Simulation summary

Task: estimate the DFT (LDA) result for NbAg7 (space group Fm-3m, No. 225) (remark: doubtful: a missing or small moment may come from starting with too little spin, or none).
Answer: electronic DOS in a window of about ±0.2 eV centered on the Fermi energy 1.212 states/eV per atom

Task: estimate the PET-OMat-S (machine-learned potential) result for MgZrPdAg (space group F-43m).
Answer: volume 18.5 Å³/atom

Q: What does OFR2 give for Pt2PdNi3 (space group P2/m, No. 10) (on the lattice of Co2PdNi3)?
A: The electronic DOS in a window of about ±0.2 eV centered on the Fermi energy is 1.352 states/eV per atom, the spin polarization P close to the Fermi level is -40.53 % and the highest spin magnetic moment among all atomic sites is 0.627 μ_B.

Q: What does DFT-HSE06 give for TiMn2Se6 (space group P-3m1, No. 164)?
A: The highest spin magnetic moment among all atomic sites is 3.720 μ_B.

Q: What does DFT-r2SCAN give for Sb3AuO6 (space group P2/m, No. 10)?
A: The electron effective mass m* is 0.90 m_e.

Task: estimate the DFT-HSE06 result for silver chromium thiophosphate (space group P2/c, No. 13) (remark: not the ground state).
Answer: highest spin magnetic moment among all atomic sites 3.042 μ_B

Q: What does r²SCAN+rVV10 give for W4Se3Te5 (space group Cm, No. 8)?
A: The average of the 6 shortest interatomic distances from the W site is 2.656 angstrom.

Task: estimate the DFT-PBEsol result for Ti4W5 (space group P-3m1, No. 164) (-2% biaxial strain in the (10-10) plane).
Answer: volume 15.3 Å³/atom

Q: What does SevenNet-0 (machine-learned potential) give for Hf6RhIn2 (space group P-62m, No. 189) (remark: without LO-TO splitting)?
A: The highest-frequency Γ mode without LO–TO splitting is 138 1/cm.

Q: What does DFT-PBEsol give for La2Rh4CoBi3 (space group P-4m2, No. 115)?
A: The formation energy per atom is -0.38 eV atom⁻¹.

Task: estimate the SevenNet-l3i5 (machine-learned potential) result for Nb5W4Mo (space group P4/mmm, No. 123).
Answer: lowest zone-centre optic mode frequency (negative when imaginary) 42.74 1/cm

Q: What does GW (G0W0 from HSE06) give for rhombohedral BiAlO3 (space group R3c) (remark: doubtful: the step to a band edge, which was taken from another method's bands, may not hold here)?
A: The calculated energy gap is 4.36 eV.